When post-perovskite MgGeO3 (Cmcm) is calculated with SCAN+rVV10, the hole mass (harmonic mean over directions) is 1.651 m_e.
When titanite-type CaGe2O5 (C2/c, #15) (shear strain of +5.4% between the [100] and [010] directions) is calculated with r²SCAN, the hole mass (harmonic mean over directions) is 2.772 m_e, the energy relative to the unstrained cell is 5.777 meV/atom and the shear stress is 3.065 GPa.
When Hf2TeSe6 (P-31m, #162) is calculated with LAK (remark: doubtful), the hole mass (harmonic mean over directions) is 0.656 m_e.
We ran r2SCAN+D3(BJ) on C2H4P4 (Cc, #9) and found that its hole mass (harmonic mean over directions) is 1.192 m_e.
We ran GGA-PBEsol on alpha-cristobalite GeO2 (P41212, #92) (-0.8% [110] uniaxial strain) (remark: doubtful) and found that its hole mass (harmonic mean over directions) is 2.764 m_e.
When MgSiAsP (C2, #5) (atomic ordering with C2 symmetry) is calculated with GGA-PBEsol, the hole mass (harmonic mean over directions) is 0.292 m_e and the energy relative to the I212121 order is 0.200 meV/atom.
We ran rev-vdW-DF2 on α-WCl6 (P = 4.5 GPa) and found that its hole mass (harmonic mean over directions) is 0.624 m_e.
We ran r2SCAN+rVV10 on PPbF7 (P-1, #2) (remark: doubtful) and found that its hole mass (harmonic mean over directions) is 3.533 m_e.
We ran SG4 on C4Se6 (P21/c, #14) and found that its hole mass (harmonic mean over directions) is 1.248 m_e.
We ran mTASK on SiAs2O7 (P63/m, #176) and found that its hole mass (harmonic mean over directions) is 2.924 m_e.
We ran r²SCAN on a sheet of Sn3S4Se2 and found that its hole mass (harmonic mean over directions) is 0.424 m_e.
We ran r2SCAN+rVV10 on MgSnS3 (R-3) and found that its hole mass (harmonic mean over directions) is 0.801 m_e.
We ran r2SCAN+D3(BJ) on C14H16N2Se6 (P-1) (at 4 GPa) (remark: doubtful) and found that its hole mass (harmonic mean over directions) is 1.943 m_e.
We ran DFT-LDA on AlO (P41212) and found that its hole mass (harmonic mean over directions) is 2.003 m_e.
We ran DFT-LDA on C4H8Cl2N8Zn (P21/c, #14) (P = 1.5 GPa) (remark: doubtful) and found that its hole mass (harmonic mean over directions) is 7.180 m_e.
When Pb2Y2ZnW2O12 (R-3, #148) is calculated with GGA-PBEsol, the hole mass (harmonic mean over directions) is 0.953 m_e.
When SiCl2F3I (Cmce) (at 2 GPa) is calculated with r2SCAN+D3(BJ), the hole mass (harmonic mean over directions) is 1.142 m_e.
When TaCoSi (F-43m) is calculated with WC (remark: doubtful), the hole mass (harmonic mean over directions) is 0.648 m_e.
When AlAsSiS (P3m1, #156) is calculated with optB88-vdW, the hole mass (harmonic mean over directions) is 0.541 m_e.
When InGa2AlSb4 (Ama2, #40) is calculated with r²SCAN (remark: doubtful: the gap is so narrow that the bands may be inverted), the hole mass (harmonic mean over directions) is 0.077 m_e.
We ran r2SCAN+D3(BJ) on W3S2Se4 (P3m1, #156) (uniaxially strained by +1.5% along [11-20], zero transverse strain) and found that its hole mass (harmonic mean over directions) is 0.822 m_e, its energy relative to the unstrained cell is 2.831 meV/atom and its uniaxial stress, positive in tension is 3.042 GPa.
When C5FeO5 (C2/c) is calculated with rVV10 (remark: doubtful), the hole mass (harmonic mean over directions) is 5.857 m_e.
When HfMo2Se8 (P-3m1, #164) is calculated with OFR2, the hole mass (harmonic mean over directions) is 0.517 m_e.
When HfSn3O8 (C222, #21) is calculated with WC (remark: doubtful), the hole mass (harmonic mean over directions) is 3.470 m_e.
We ran WC on Ca2Bi2O7 (C2/m, #12) (remark: doubtful) and found that its hole mass (harmonic mean over directions) is 2.658 m_e.
When C18H8Se4 (P21/c, #14) is calculated with r2SCAN+D3(BJ), the hole mass (harmonic mean over directions) is 1.131 m_e.
We ran r²SCAN on BaCaZnBi2 (Cmc21, #36) and found that its hole mass (harmonic mean over directions) is 0.193 m_e.
We ran r²SCAN on Cs2AlH5 (P4/mmm, #123) and found that its hole mass (harmonic mean over directions) is 1.048 m_e.
When Zn3STe2 (P3m1, #156) is calculated with GAM, the hole mass (harmonic mean over directions) is 0.266 m_e, the shear modulus (Hill average) is 21.06 GPa, the Young's modulus (Hill average) is 53.80 GPa, the elastic constant C11 is 67.49 GPa and the elastic constant C12 is 30.35 GPa.
We ran HSE06+D3 on C4H5ClN2O4 (P21/c) (at 4.5 GPa) (remark: doubtful) and found that its hole mass (harmonic mean over directions) is 4.650 m_e.
When GaInO3 (P2/m) is calculated with r²SCAN (remark: doubtful), the hole mass (harmonic mean over directions) is 2.066 m_e.
When C22H14N2 (P21/c, #14) (P = 4 GPa) is calculated with r2SCAN+rVV10, the hole mass (harmonic mean over directions) is 1.634 m_e.